TaVO5 [Pmc21] | LDA | theoretical band gap: 1.64 eV